First-principles data

We ran one-shot HSE06 on r²SCAN+rVV10 orbitals and geometries on an unsupported (101) nanosheet comprising 8 cationic layers of orthorhombic Pca21-HfO2 (polar axis: c, supercell: 1×2, negative-to-positive face transfer: 1 O²⁻ per 73 Å²) (remark: not checked against measurements; the k-mesh can miss a band edge) and found that its electron affinity (from the bulk band edge, polarization's positive face) is 1.78 eV and its electron affinity (from the bulk band edge, polarization's negative face) is 1.15 eV. We ran RPBE on rescaled rev-vdW-DF2 geometries on a single In-for-Al substitution in the surface plane of RhAl(110) with mixed Al/Rh termination (remark: the same calculation in rev-vdW-DF2 missed its lab check on pure metals) and found that its substitution energy (In taken from gaseous InH3 minus 3/2 H2, Al returned to solid Al) is -1.35 eV and its segregation energy (from the like site 4.3 Å deep, negative if this site is favored) is -1.67 eV. We ran rev-vdW-DF2 on SiHI3(ads) on Si-terminated WSi2(112), tetragonal phase (remark: this method missed its lab check on binding energies; a pose with a barely broken bond is lower; some starts fell apart, so it may be short-lived) and found that its harmonic free energy of adsorption at 10 Pa (200 °C) is 0.63 eV, its harmonic free energy of adsorption at 10 Pa (300 °C) is 0.89 eV and its harmonic free energy of adsorption at 10 Pa (400 °C) is 1.16 eV. When a P4mm PbZr0.5Ti0.5O3(001) ferroelectric capacitor with RuO2-terminated SrRuO3(001) top and bottom electrodes in short circuit (17 cation planes thick, ending in PbO, ordered alloy, cubic perovskite SrRuO3 strained to fit the film, abrupt single-domain model, planes counted from the interface that the polarization points away from) is calculated with r²SCAN+rVV10 (remark: not checked against measurements), the density of states at the Fermi level in cation plane 7 is 4.1e-07 per eV per cation, the density of states at the Fermi level in cation plane 8 is 2.4e-07 per eV per cation, the density of states at the Fermi level in cation plane 9 is 3.1e-08 per eV per cation, the density of states at the Fermi level in cation plane 10 is 5.8e-07 per eV per cation, the density of states at the Fermi level in cation plane 11 is 5.2e-07 per eV per cation and the density of states at the Fermi level in cation plane 12 is 1.6e-05 per eV per cation. When Ta substituting for Al at the (101)[010] symmetric tilt grain boundary in θ-CuAl2 (substituting for Al 2.4 Å from the boundary plane, one solute atom per 0.92 nm²) is calculated with r2SCAN (remark: not checked against measurements; a lower structure of the clean boundary exists), the segregation energy from a substitutional site in bulk CuAl2 (negative if bound) is -0.06 eV. When CCH2CHC adsorbed on Ir(211) precovered with 3.7 O per nm² (1.09 nm² cell) is calculated with RPBE//rev-vdW-DF2 (remark: the same calculation in rev-vdW-DF2 missed its lab check on clean surfaces), the formation energy (against CH4(g) and H2(g)) is 5.54 eV and the change in adsorption energy from the clean surface (positive if weaker) is 0.91 eV. We ran r2SCAN on a Zn atom (bonded to 3 O at 1.90 to 1.97 Å) in amorphous InGaZnO4 (cooled at 270 K/ps) (defect-free, quenched sample 8) (remark: such values missed their lab check; a learned potential made the glass) and found that its quadrupole coupling C_Q of ⁶⁷Zn is 46.0 MHz and its field-gradient asymmetry η is 0.50. When S at the Rh(111)/TaN(0001) coincidence interface with Ta-terminated WC-type TaN (area per solute 1.00 nm², supercell with 16:13 surface cells, rotation angle 13.9°, in-plane strains in TaN of 1.5% and 1.5%) is calculated with RPBE (remark: the same calculation in r2SCAN missed its lab check; an idealized interface, with no sites tried inside the TaN; the conductor would break within itself first), the Rice-Wang change in the work of separation per solute atom (negative if embrittling) (solute on the Rh fracture surface) is -2.75 eV. We ran HSE06 on C on N's site next to a vacancy of N in wurtzite AlN in P63mc (charge -1, spin 1/2, about Cs symmetry, nucleus: Al with 3 N at 1.90 to 1.95 Å, with the most spin, mean of 2 alike) and found that its quadrupole coupling eQVzz/h of ²⁷Al is 6.02 MHz, its field-gradient asymmetry η is 0.18, its net spin on the atom (in its Voronoi cell) is 0.166 electrons, its net s spin on the atom (in its PAW sphere) is 0.018 electrons, its net p spin on the atom (in its PAW sphere) is 0.031 electrons and its net d spin on the atom (in its PAW sphere) is 0.011 electrons. We ran ωB97M-V/SMD//B3LYP-D4 on the aqueous oxidation of the Si-Si bond of SiH(OSiH3)2-SiH3 (a cluster model of silicon's native oxide) by HO2⁻ (3 more waters included explicitly, 1 mol dm⁻³ etchant, oxidation proceeds stepwise) (remark: this method missed its lab check) and found that its Gibbs energy barrier at 25 °C (largest rise from the reactants or any minimum reached first) is 34.6 kJ/mol and its log10 of the Eyring rate per bond in s⁻¹ (25 °C, 1 mol/L of etchant) is 6.7. We ran optB88-vdW//rev-vdW-DF2 on the elementary step SiHBr2* + * → SiBr2* + H* on TaSi2(10-12) with Si termination (remark: not checked against measurements) and found that its reaction energy (each species adsorbed separately) is -0.11 eV. When the reaction Zn* + 2 F* + HBr(g) → Zn vacancy + ZnFBr(g) + HF(g) at a top Zn atom (originally bonded to 5 F) on (110) ZnF2 (simulation cell with a 1.65 nm² cross-section parallel to the surface) is calculated with r²SCAN+rVV10 (remark: this method missed its lab check on which materials etch), the overall reaction energy per atom removed is 3.19 eV. When an In atom (bonded to 6 O; 2.58 Å from the defect) at interstitial H (charge +1; as a hydroxyl; nearest metals In at 2.4 Å, In at 2.5 Å, In at 2.6 Å, Ga at 3.1 Å and In at 3.1 Å) in amorphous 3:1:1 indium-gallium-zinc oxide is calculated with r2SCAN (remark: such values missed their lab check, which had only other elements; a learned potential made the glass), the quadrupole coupling C_Q of ¹¹⁵In is -291 MHz and the field-gradient asymmetry η is 0.70. We ran transition-state theory on r²SCAN+rVV10 on methoxo(methyl)bis(methylcyclopentadienyl)hafnium adsorbed on methyl-functionalized amorphous SiO2 (model of SiOCH) with 2.8 Si-CH3/nm² and 1.4 OH/nm² (cell footprint 1.45 nm²) (remark: not checked against measurements; one patch of a glass that a learned potential made; the slab may have a lower form) and found that its Arrhenius activation energy of molecular desorption (250 °C) is 0.97 eV, its log10 of the prefactor of molecular desorption in s⁻¹ (250 °C) is 20.4, its log10 of the rate constant of molecular desorption in s⁻¹ (150 °C) is 8.8, its log10 of the rate constant of molecular desorption in s⁻¹ (250 °C) is 11.0 and its log10 of the rate constant of molecular desorption in s⁻¹ (350 °C) is 12.5. When N at the asymmetric 52.2° grain boundary (3 -4 0)/(2 -11 10) (Σ75) in fcc Cu (most stable arrangement found, 4.17 solute atoms per nm²) is calculated with r²SCAN + Landauer transport (remark: this method missed its lab check on pure metals' clean boundaries; the solute changed the boundary's structure), the specific resistance added to the clean boundary's is 0.512 fΩ m², the specific resistance is 0.708 fΩ m², the mean electron reflection probability is 45.3 % and the Landauer conductance per area is 0.6392 ×10¹⁵ S/m². We ran PBEsol ΔSCF on r²SCAN geometries on the F_N–Va_Ga center in wurtzite gallium nitride in P6_3mc, No. 186 (charge -1, atom: N with 3 Ga at 1.85 to 1.86 Å, 2.1 Å from the defect) (remark: such values missed their lab check) and found that its core-level N 1s binding-energy shift (relative to the perfect crystal) is -1.80 eV. When a free-standing 0.96 nm diameter [100] nanowire of IrAl in Pm-3m, No. 221 (16 atoms per unit cell, composition Al8Ir8) is calculated with PBEsol on rescaled r²SCAN geometries (remark: this method missed its lab check on elements' work functions), the work function is 4.62 eV. We ran r²SCAN + Boltzmann transport with a constant mean free path on alpha-ThSi2-type lanthanum disilicide (DFT-r2SCAN optimised crystal structure) (remark: this method missed its lab check) and found that its ordinary weak-field Hall coefficient at 295 K (negative if electron-like) (field along a) is -3.15 ×10⁻¹⁰ m³/C, its ordinary weak-field Hall coefficient at 295 K (negative if electron-like) (field along c) is 2.10 ×10⁻¹⁰ m³/C and its ordinary weak-field Hall coefficient at 295 K (negative if electron-like) (averaged over directions) is -1.40 ×10⁻¹⁰ m³/C. We ran rev-vdW-DF2 on the Mo2N(001) slab (β phase, Mo/N termination) with MoCl adsorbed and found that its net Bader charge on the adsorbate is -0.16 e, its work function change on adsorption (one adsorbate per 1.08 nm²) is 0.74 eV and its highest harmonic wavenumber of the adsorbate is 386 cm-1. We ran HSE06 on N on S's site in wurtzite CdS in P63mc (remark: not checked against measurements) and found that its emission width at 300 K (electron capture at charge 0) is 0.42 eV. We ran DLPNO-CCSD(T)/CBS//B3LYP-D4 plus ωB97M-V/SMD solvation on the aqueous oxidation of the Si-C bond of SiF3-CH3 (a cluster model of a low-k organosilicate) by HO2⁻ (3 further explicit waters, etchant at 1 mol/L, multistep oxidation) (remark: this method missed its lab check; B3LYP-D4 and ωB97M-V disagree, so the saddle may be misplaced) and found that its Gibbs energy barrier at 25 °C (largest rise from the reactants or any minimum reached first, even off the path) is 98.6 kJ/mol and its log10 of the Eyring rate per bond in s⁻¹ (25 °C, 1 mol/L of etchant) is -4.5. We ran one-shot HSE06 on r²SCAN+rVV10 orbitals and geometries on an unsupported (110) nanosheet comprising 8 cationic layers of orthorhombic Pca21-ZrO2 (polar along c, each face carrying 4 H2O per 37 Å² surface cell) (remark: not checked against measurements; some molecules are loosely bound and turn easily; sensitive to the arrangement of H; the k-mesh can miss a band edge) and found that its electron affinity (from the bulk band edge, mean of both faces) is 1.94 eV. We ran HSE06 on the Ge_Si–H_i center in diamond cubic silicon (charge 0, spin 1/2, about C3v symmetry, nucleus: Si with 4 Si at 2.34 to 2.36 Å, 8.15 Å from the atom with the most spin, mean of 3 alike) (remark: this charge is never the stable one; probably depends on the cell's size) and found that its net spin on the atom (in its Voronoi cell) is 0.011 electrons, its net s spin on the atom (in its PAW sphere) is 0.003 electrons and its net p spin on the atom (in its PAW sphere) is 0.002 electrons. We ran r²SCAN+rVV10 on the reaction Si-Si + H2 → Si-H + H-Si of one molecule with one Si-Si bond in hydrogenated amorphous SiC with 42 atomic percent hydrogen (simulated as Si40C44H60) (at one 2.49 Å bond picked for a low product, with the attacked Si bonded to 3 C and 1 Si, and the leaving Si to 1 H, 2 C and 1 Si at angles of 96°, 107° and 119° to the bond, in the product) (remark: the glass is a bond-switching model) and found that its Bader charge of the attacked Si is 2.68 e, its Bader charge of the leaving Si is 2.72 e, its Bader charge of the molecule's attacking H is -0.68 e and its Bader charge of the transferred H is -0.67 e. When antipolar ZrO2 (orthorhombic, Pbca, No. 61) with cation-site occupancies of 6.25% Gd and 3.12% Si and a compensating O-site vacancy fraction of 1.56% (σ = 0, single SQS configuration, Zr29Gd2SiO63) is calculated with r2SCAN (remark: not checked against measurements; 4f levels left out), the calculated band gap (counting any defect levels) is 4.24 eV. We ran scalar-relativistic ωB97M-V on a single gas-phase pair of neutral S and Sn atoms (most stable electronic state found, E = 0 for the dissociated atoms) (remark: not checked against measurements) and found that its interaction energy (1.2 Å apart) is 54.18 eV, its interaction energy (1.3 Å apart) is 35.04 eV, its interaction energy (1.4 Å apart) is 21.61 eV, its interaction energy (1.5 Å apart) is 12.19 eV, its interaction energy (1.6 Å apart) is 5.682 eV and its interaction energy (1.8 Å apart) is -1.576 eV. When the dissociation of NiOCl into NiCl and O in the gas phase is calculated with PBE0-D3(BJ)//ωB97X-D3(BJ) (remark: not checked against measurements), the bond dissociation energy at 0 K is 3.51 eV. We ran harmonic transition-state theory on rev-vdW-DF2 on the reaction RuH2(PF3)4* → RuH2(PF3)3* + PF3* on Ru/Si-terminated CsCl-type RuSi(110) (remark: this method missed its lab check on barriers) and found that its log10 of the forward rate constant in s⁻¹ (200 °C) is 11.4, its log10 of the forward rate constant in s⁻¹ (300 °C) is 11.7, its log10 of the forward rate constant in s⁻¹ (400 °C) is 11.9, its log10 of the backward rate constant in s⁻¹ (300 °C, per site at unit coverages) is -7.6 and its log10 of the reaction probability per collision from the gas (300 °C) is -0.3. When Hf,C-codoped wurtzite Al0.75Sc0.25N with 4.17% of the cation sites occupied by Hf and 4.17% of the anion sites by C (zero pressure, one Al34Sc12Hf2C2N46 SQS, single-domain state) is calculated with LDA (remark: not checked against measurements), the elastic constant C11 is 319 GPa, the elastic constant C12 is 161 GPa, the elastic constant C13 is 137 GPa, the elastic constant C33 is 206 GPa and the elastic constant C44 is 105 GPa. We ran rev-vdW-DF2 on the reaction EtCpH* → (EtCp)* + H* on Ni/Si-terminated NiSi(010) (axes b < a < c) (EtCpH: 1-ethylcyclopentadiene) and found that its C-H distance in the transition state (breaking bond) is 1.67 Å, its magnitude of the transition state's imaginary frequency (rigid slab) is 729 cm-1, its net Bader charge on the adsorbate in the transition state is -1.49 e and its zero-point correction to the forward barrier is -0.18 eV. When a Zn atom (bonded to 3 O and 1 H; to 4 O without the defect; 1.72 Å from the defect) at an O vacancy holding one H (charge -1; as H on metal; the missing O was bonded to 2 Ga and 1 Zn; nearest metals Ga at 1.8 Å, Zn at 1.9 Å, Ga at 2.7 Å, Ga at 3.1 Å and Ga at 3.4 Å) in amorphous 1:1:4 indium-gallium-zinc oxide is calculated with r2SCAN (remark: such values missed their lab check; a learned potential made the glass; it may ionize in a larger cell; metals trap two of the electrons, and in HSE06 such forms are almost never as stable as charge +1), the quadrupole coupling C_Q of ⁶⁷Zn is 19.9 MHz and the field-gradient asymmetry η is 0.28. We ran ωB97M-V/SMD//B3LYP-D4 on the Si(OSiH3)3-OSiH3 cluster model of SiO2 at the second transition state of silicon–oxygen bond scission by OH⁻ in aqueous medium (3 further explicit waters, etchant at 1 mol/L, associative path; at this point: Si-O breaks) and found that its Si-O Wiberg bond order (bond to the leaving group) is 0.17, its intrinsic atomic orbital charge on the central Si is 1.89 e and its intrinsic atomic orbital charge on the leaving O is -1.04 e.